Compound, Space group, Theory, Mean atomic volume [Å3/atom]
CuTiO3, Imm2, r²SCAN+U, 10.1
manganese titanium nitride MnTiN₂, "P4/mmm, No. 123", r2SCAN, 9.4
WAlBaNaO₆, "F4̄3m, No. 216", r2SCAN, 11.6
LaBa₃LiSi₂N₆, "Cc, No. 9", r2SCAN, 17.6